Computed values

1. Ni2Mn5O12 [No. 2]: DFT (PBE) maximum local moment m_max 2.35 μ_B, min(E_non-FM) − E_FM -117 meV per magnetic atom
2. Ba3LaFeO5 [No. 160]: r2SCAN+U maximum local moment m_max 2.69 μ_B, saturation magnetic polarisation J_s 0.00 T, min(E_non-FM) − E_FM -5 meV per magnetic atom
3. VS4 [No. 66]: r2SCAN meta-GGA maximum local moment m_max 1.02 μ_B, saturation magnetic polarisation J_s 0.00 T, min(E_non-FM) − E_FM -152.1 meV per magnetic atom
4. CuZnGeO4 [Pccm]: r2SCAN meta-GGA maximum local moment m_max 0.66 μ_B, saturation magnetic polarisation J_s 0.00 T, min(E_non-FM) − E_FM -18 meV per magnetic atom
5. CuMn2O4 [No. 74]: r2SCAN meta-GGA maximum local moment m_max 3.84 μ_B, saturation magnetic polarisation J_s 1.10 T, min(E_non-FM) − E_FM 7 meV per magnetic atom
6. Ti2CuBe3 [No. 166]: DFT-LDA maximum local moment m_max 0.64 μ_B, saturation magnetic polarisation J_s 0.34 T, magnitude of the spin polarisation of the Fermi-level density of states 40 %, min(E_non-FM) − E_FM 9 meV per magnetic atom [measured: TiBe1.5Cu0.5 (alloy, Fd-3m): saturation moment per atom = 0.08 μB (from spontaneous magnetization)]
7. NpPd2Sb2 [No. 139]: DFT (PBE) maximum local moment m_max 4.02 μ_B, saturation magnetic polarisation J_s 0.00 T, magnitude of the spin polarisation of the Fermi-level density of states 0.0 %, min(E_non-FM) − E_FM -7 meV per magnetic atom
8. TiNiZn [I4mm]: r2SCAN meta-GGA maximum local moment m_max 0.40 μ_B, saturation magnetic polarisation J_s 0.00 T, magnitude of the spin polarisation of the Fermi-level density of states 0.0 %, min(E_non-FM) − E_FM -6 meV per magnetic atom